OH-terminated α-cristobalite SiO2(101) with 4.9 OH nm⁻² as single silanols, reaction O-WF5* + tBuOH → O-WF4(OtBu)* + HF (co-reactant's ligand exchange; following O-H* + WF6 → O-WF5* + HF; the grafted W is bonded to one O of the surface), cell area 1.63 nm² by RPBE//r2SCAN+rVV10 (remark: r2SCAN+rVV10 missed its lab check on barriers; a higher saddle may lie on the way) => activation energy from the adsorbed state 1.56 eV, TS energy relative to isolated reactants 1.33 eV, reverse barrier from the adsorbed products 0.98 eV